DFT results

At the PBEsol ΔSCF on r2SCAN+rVV10 geometries level, a surface Ru atom (bonded to H, 6 Al and 4 Ru; level with the adsorbate-free surface's top heavy atom; one of 2 alike) beside reacted AsH3 (split into AsH (on Al and Ru) and 2 × H (on Ru)) on bare (110) face of RuAl (θ = 1.00 nm⁻²) (remark: its lab check passed, but had no case like this; other products may be lower) shows a Ru 3d5/2 core-level shift with respect to the substrate line of -0.03 eV.